the (110) BaCaZn surface (P4/nmm, No. 129) (10.9 Å slab) was studied in LDA, where its electronic DOS in a window of about ±0.2 eV centered on the Fermi energy equals 0.959 states/eV per atom.